DFT results

the gas-phase ion-pair formation e⁻ + AsCl2(OtBu) → AsCl(OtBu)⁺ + Cl⁻ + e⁻ by ωB97M-V//ωB97X-D3(BJ) (remark: not checked against measurements) => thermochemical threshold energy at 0 K 7.13 eV
gas-phase dissociative ionization e⁻ + GaMeI → GaMe + I⁺ + 2 e⁻ by r²SCAN-D4//ωB97X-D3(BJ) (remark: not checked against measurements) => thermochemical threshold energy at 0 K 12.35 eV
gas-phase dissociative attachment (e + SiH(OH)3 → OH + SiH(OH)2⁻) by PBE0-D3(BJ)//ωB97X-D3(BJ) (remark: not checked against measurements) => thermochemical threshold energy at 0 K 4.54 eV
reaction Rh(PF3)3(g) + e⁻ → Rh(PF3)2(g) + PF3⁻(g) by ωB97M-V//ωB97X-D3(BJ) (remark: not checked against measurements) => thermochemical threshold energy at 0 K 1.64 eV
appearance of F⁺ from gaseous OsO2F under electron impact (co-products: OsO2 + 2 e⁻) by CCSD(T)//ωB97X-D3(BJ) (remark: not checked against measurements; some of this molecule's thresholds have a large triples correction) => thermochemical threshold energy at 0 K 22.29 eV
gas-phase dissociative ionization e⁻ + GaMe(dmae) → GaMe⁺ + dmae + 2 e⁻, dmae: 2-dimethylaminoethoxo by r²SCAN-D4//ωB97X-D3(BJ) (remark: not checked against measurements) => thermochemical threshold energy at 0 K 10.46 eV
dissociative ionization of gaseous La(NH2)3 by electron impact to give La(NH2)2 + NH2⁺ + 2 e⁻ by PBE0-D3(BJ)//ωB97X-D3(BJ) (remark: not checked against measurements) => thermochemical threshold energy at 0 K 14.98 eV
reaction Nb(SiH3)Cl4(g) + e⁻ → NbCl4(g) + SiH3⁻(g) by B2GP-PLYP-D3(BJ)//ωB97X-D3(BJ) (remark: not checked against measurements) => thermochemical threshold energy at 0 K 0.31 eV
gas-phase ion-pair formation e⁻ + CuCl(C2Me2) → Cu(C2Me2)⁺ + Cl⁻ + e⁻, C2Me2: 2-butyne by B2GP-PLYP-D3(BJ)//ωB97X-D3(BJ) (remark: not checked against measurements) => thermochemical threshold energy at 0 K 7.26 eV
gas-phase dissociative ionization e⁻ + PMe2(OtBu) → PMe2⁺ + OtBu + 2 e⁻ by PBE0-D3(BJ)//ωB97X-D3(BJ) (remark: not checked against measurements) => thermochemical threshold energy at 0 K 11.44 eV
gas-phase dissociative electron attachment e⁻ + Mo(Me-amd) → Mo + Me-amd⁻, Me-amd: N,N'-dimethylacetamidinato by ωB97M-V//ωB97X-D3(BJ) (remark: not checked against measurements) => thermochemical threshold energy at 0 K 1.01 eV
Br-atom loss on electron ionization of gaseous MoClBr3 (products: MoClBr2⁺ + Br + 2 e⁻) by CCSD(T)//ωB97X-D3(BJ) (remark: not checked against measurements; some of this molecule's thresholds have a large triples correction) => thermochemical threshold energy at 0 K 11.53 eV
O-atom loss on electron ionization of gaseous Co(O)H (products: CoH⁺ + O + 2 e⁻) by r²SCAN-D4//ωB97X-D3(BJ) (remark: not checked against measurements) => thermochemical threshold energy at 0 K 12.61 eV
gas-phase dissociative electron attachment e⁻ + Ni(EtCp)F → NiF + EtCp⁻ by ωB97M-V//ωB97X-D3(BJ) (remark: not checked against measurements) => thermochemical threshold energy at 0 K 1.84 eV
electron-attachment-induced fragmentation of vapor-phase BClBr into BCl⁻ and neutral Br by CCSD(T)//ωB97X-D3(BJ) (remark: not checked against measurements) => thermochemical threshold energy at 0 K 2.64 eV
loss of I⁻ from CI3 on gas-phase electron attachment to leave neutral CI2 by CCSD(T)//ωB97X-D3(BJ) (remark: not checked against measurements) => thermochemical threshold energy at 0 K -1.13 eV
gas-phase dissociative ionization e⁻ + InMe(iBu) → In(iBu)⁺ + CH3 + 2 e⁻ by PBE0-D3(BJ)//ωB97X-D3(BJ) (remark: not checked against measurements) => thermochemical threshold energy at 0 K 7.85 eV
appearance of H⁺ from gaseous Ge2H4 under electron impact (co-products: GeH2GeH + 2 e⁻), parent molecule: digermene by r²SCAN-D4//ωB97X-D3(BJ) (remark: not checked against measurements) => thermochemical threshold energy at 0 K 16.40 eV
appearance of F⁺ from gaseous CF2 under electron impact (co-products: CF + 2 e⁻) by r²SCAN-D4//ωB97X-D3(BJ) => thermochemical threshold energy at 0 K 22.81 eV
the gas-phase dissociative electron attachment e⁻ + SnH3(CF3) → SnH3 + CF3⁻ by r²SCAN-D4//ωB97X-D3(BJ) (remark: not checked against measurements) => thermochemical threshold energy at 0 K 1.09 eV
F-atom loss on electron ionization of gaseous SF5 (products: SF4⁺ + F + 2 e⁻) by PBE0-D3(BJ)//ωB97X-D3(BJ) (remark: not checked against measurements) => thermochemical threshold energy at 0 K 13.32 eV
the gas-phase dissociative ionization e⁻ + HfCl(NMe2)3 → Hf(NMe2)3⁺ + Cl + 2 e⁻ by B2GP-PLYP-D3(BJ)//ωB97X-D3(BJ) (remark: not checked against measurements) => thermochemical threshold energy at 0 K 10.89 eV
gas-phase dissociative electron attachment e⁻ + ZnCl2(PMe3) → ZnCl2⁻ + PMe3 by r²SCAN-D4//ωB97X-D3(BJ) (remark: not checked against measurements) => thermochemical threshold energy at 0 K -0.07 eV
the gas-phase dissociative ionization e⁻ + W(CO)4(SMe2) → W(CO)3(SMe2) + CO⁺ + 2 e⁻ by B2GP-PLYP-D3(BJ)//ωB97X-D3(BJ) (remark: not checked against measurements) => thermochemical threshold energy at 0 K 16.09 eV